With DFT (LDA), we obtain for TaVS4 (space group C2/m) a density of states within about 0.4 eV of the Fermi energy of 0.635 states/eV per atom, a spin polarization near the Fermi level of -7.74 % and a largest single-site spin moment (m_max) of 0.780 μB.
With DFT-PBEsol, we obtain for Pd12AuPb3 (space group P4/mmm) a density of states within about 0.4 eV of the Fermi energy of 0.745 states/eV per atom.
Calculations on AgNi8In3 (space group R3m) (under 7.5 GPa) with DFT-r2SCAN yield a density of states within about 0.4 eV of the Fermi energy of 0.977 states/eV per atom.
With DFT-HSE06, we obtain for La3Pt2O7 (space group I4/mmm) (using the La3Ni2O7 cell parameters) a density of states within about 0.4 eV of the Fermi energy of 0.119 states/eV per atom.
Calculations on Cd2HgO3 (space group C2/m) (on the lattice of Mg2HgO3) with DFT-PBEsol yield a density of states within about 0.4 eV of the Fermi energy of 0.228 states/eV per atom.
With DFT-PBEsol, we obtain for α-Ta3Ge (-1.5% isotropic strain within the (001) plane) a density of states within about 0.4 eV of the Fermi energy of 0.639 states/eV per atom, a ΔE vs. the undeformed cell of 8.891 meV/atom and an average in-plane stress (σxx + σyy)/2 (tensile > 0) of -5.673 GPa.
With DFT-r2SCAN, we obtain for orthorhombic TiNiSi (space group Pnma) (uniaxially strained by +1% along [100]) a density of states within about 0.4 eV of the Fermi energy of 0.476 states/eV per atom, a ΔE vs. the undeformed cell of 0.889 meV/atom and a uniaxial stress σ (positive in tension) of 2.396 GPa.
With HISS, we obtain for MgFe2B2 (space group I4/mmm) a density of states within about 0.4 eV of the Fermi energy of 0.178 states/eV per atom and a largest single-site spin moment (m_max) of 2.138 μB.
With MS-PBEl, we obtain for Ru11Si5 (space group Pm-3m) (using the Fe11Si5 cell parameters) a density of states within about 0.4 eV of the Fermi energy of 0.648 states/eV per atom.
Calculations on Ag2MnGaSe4 (space group Aem2) with TM yield a density of states within about 0.4 eV of the Fermi energy of 0.363 states/eV per atom, a spin polarization near the Fermi level of 60.13 % and a largest single-site spin moment (m_max) of 4.003 μB.
Calculations on ordered NbS0.5Se0.5Te (space group P3m1) (ε_biax = +1% in the (0001) plane, all other strains zero) with DFT (LDA) yield a density of states within about 0.4 eV of the Fermi energy of 0.768 states/eV per atom.
Calculations on CdGd3O (space group R-3m) (uniaxially strained by -2% along [0001]) with DFT-r2SCAN yield a density of states within about 0.4 eV of the Fermi energy of 0.642 states/eV per atom, a largest single-site spin moment (m_max) of 7.099 μB, a ΔE vs. the undeformed cell of 3.204 meV/atom and a uniaxial stress σ (positive in tension) of -2.307 GPa.
Calculations on Nb3TiSi2Sn2 (space group P-3m1) (P-3m1-type order, 20% pairs of dissimilar atoms) with DFT-PBEsol yield a density of states within about 0.4 eV of the Fermi energy of 0.528 states/eV per atom, a G_VRH of 56.57 GPa, a Young's modulus E in the Hill approximation of 148.5 GPa, a maximum zone-centre phonon frequency ω_max of the modelled cell of 431.0 cm-1, an energy relative to the P3m1 ordering of 0.452 meV/atom and a Poisson's ratio (Voigt–Reuss–Hill average) of 0.312.
Calculations on ordered Hf0.5Zr0.5V3Ge2 (space group Amm2) with DFT-PBEsol yield a density of states within about 0.4 eV of the Fermi energy of 0.571 states/eV per atom.
With SG4, we obtain for ordered SnSi2.5Ge0.5C3 (space group R3m) (under 2.5 GPa) a density of states within about 0.4 eV of the Fermi energy of 0.099 states/eV per atom.
Calculations on PuTl3 (space group Pm-3m) (+4.5% biaxial strain in the (111) plane, other dimensions held) with DFT-PBEsol yield a density of states within about 0.4 eV of the Fermi energy of 1.972 states/eV per atom and an average in-plane stress (σxx + σyy)/2 (tensile > 0) of 4.510 GPa.
Calculations on PtPd3Fe4 (space group I4/mmm) (ferromagnetic) with AM05 yield a density of states within about 0.4 eV of the Fermi energy of 0.742 states/eV per atom, a spin polarization near the Fermi level of -54.78 % and a largest single-site spin moment (m_max) of 2.925 μB.
With DFT (LDA), we obtain for Pd3Pt2Ni3 (space group R3m) (treated as non-magnetic) a density of states within about 0.4 eV of the Fermi energy of 1.966 states/eV per atom.
With DFT-PBEsol, we obtain for Ca2Cu6P5 (space group I4/mmm) (-2.4% isotropic strain within the (001) plane) a density of states within about 0.4 eV of the Fermi energy of 0.217 states/eV per atom, a ΔE vs. the undeformed cell of 9.996 meV/atom and an average in-plane stress (σxx + σyy)/2 (tensile > 0) of -4.451 GPa.
Calculations on Ag6SeO6 (space group R-3) with DFT-PBEsol yield a density of states within about 0.4 eV of the Fermi energy of 0.225 states/eV per atom.
With DFT-HSE06, we obtain for Y3Ga3Zn2N2 (space group R-3m) a density of states within about 0.4 eV of the Fermi energy of 0.308 states/eV per atom.
With DFT-HSE06, we obtain for MoSn3S7Te (space group P3m1) a density of states within about 0.4 eV of the Fermi energy of 0.246 states/eV per atom.
Calculations on Ge3Sc2Se3Te3 (space group R3m) (ε_biax = +3.6% in the (0001) plane, all other strains zero) with DFT (LDA) yield a density of states within about 0.4 eV of the Fermi energy of 0.287 states/eV per atom.
With vdW-DF2, we obtain for NbMoSi (space group Pnma) (under 15 GPa) a density of states within about 0.4 eV of the Fermi energy of 0.651 states/eV per atom.
Calculations on Ba2Au6Tl5In (space group Pm) with DFT-HSE06 yield a density of states within about 0.4 eV of the Fermi energy of 0.343 states/eV per atom.
Calculations on Cr3AgSe8 (space group C2/m) with DFT-r2SCAN yield a density of states within about 0.4 eV of the Fermi energy of 0.371 states/eV per atom, a spin polarization near the Fermi level of 46.01 % and a largest single-site spin moment (m_max) of 3.050 μB.
With DFT-PBEsol, we obtain for ZrNbFe3Co (space group R3m) a density of states within about 0.4 eV of the Fermi energy of 1.168 states/eV per atom and a largest single-site spin moment (m_max) of 1.324 μB.
With DFT-r2SCAN, we obtain for Ta4CrW3N4 (space group I4mm) a density of states within about 0.4 eV of the Fermi energy of 0.285 states/eV per atom.
With DFT-HSE06, we obtain for Ba4Mo2SO7 (space group C2/m) a density of states within about 0.4 eV of the Fermi energy of 0.259 states/eV per atom.
With DFT-r2SCAN, we obtain for LuFeNO (space group P4/mmm) (parallel spin configuration) a density of states within about 0.4 eV of the Fermi energy of 0.339 states/eV per atom, a spin polarization near the Fermi level of -95.60 % and a largest single-site spin moment (m_max) of 3.406 μB.
With DFT-PBEsol, we obtain for ordered In4PbAs0.5P1.5 (space group Pm) a density of states within about 0.4 eV of the Fermi energy of 0.324 states/eV per atom, a G_VRH of 26.93 GPa, a Young's modulus E in the Hill approximation of 69.01 GPa, a Poisson's ratio (Voigt–Reuss–Hill average) of 0.281, a speed of sound (longitudinal, polycrystalline) of 3.488 km/s and a speed of sound (shear waves, polycrystal) of 1.924 km/s.
With GAM, we obtain for Nb7Co6 (space group R-3m) a density of states within about 0.4 eV of the Fermi energy of 1.213 states/eV per atom.